Computed values

When MgLuAlO4 in Imma, no. 74 (+2% uniaxial strain along [010], other dimensions held) is calculated with GGA-PBEsol, the static dielectric constant κ is 13.6.
We ran r²SCAN on Li2HgGeS2Se2 in C2 and found that its static dielectric constant κ is 11.0.
When Al5C3N in P6_3mc, no. 186 (-2% biaxial strain in the (0001) plane) is calculated with GGA-PBEsol, the static dielectric constant κ is 14.5.
When ScVO4 in Cmcm is calculated with GGA-PBEsol, the static dielectric constant κ is 14.6.
When Li2SnGeSe3S in Cm, no. 8 (-0.8% biaxial strain in the (100) plane) is calculated with GGA-PBEsol, the static dielectric constant κ is 29.2.
We ran r²SCAN+D4 on In2Ga2SSe3 in Pm, no. 6 (remark: doubtful) and found that its static dielectric constant κ is 9.1.
We ran r²SCAN on TiPb2O6 in P-31m, no. 162 (remark: doubtful: two programs disagree under PBEsol) and found that its static dielectric constant κ is 73.4.
When CuAl3As2Se2 in P-4m2, no. 115 (on the lattice of CuAl3As2Te2) is calculated with r²SCAN (remark: doubtful), the static dielectric constant κ is 11.2.
We ran r²SCAN on monoclinic AlNbO4 and found that its static dielectric constant κ is 12.4. As measured, it has a static permittivity of 12 (ceramic, at microwave frequency).
When Cs2Rb6Te3Se in Fmm2, no. 42 is calculated with GGA-PBEsol, the static dielectric constant κ is 6.3.
When Mg3CdTeS3 in R3m (-0.5% uniaxial strain along [11-20]) is calculated with GGA-PBEsol, the static dielectric constant κ is 7.9.
We ran GGA-PBEsol on Li2AcAlTe2SeS in Cm, no. 8 and found that its static dielectric constant κ is 16.2.